Calculated properties

wurtzite AlN (P63mc), Sc on Al's site next to interstitial H, charge 0, spin 1/2, about Cs symmetry, nucleus: H with 2 Al at 2.01 Å, 1 Sc at 2.03 Å and 3 N at 2.09 to 2.15 Å, part of the defect and with the most spin / r2SCAN on HSE06 geometries (remark: this charge is never the stable one) / ¹H isotropic hyperfine coupling constant: 1088 MHz / ¹H dipolar hyperfine coupling T (A∥ = a$_{iso}$ + 2T): 2.25 MHz / N↑ − N↓ in the atom's Voronoi cell: 0.505 electrons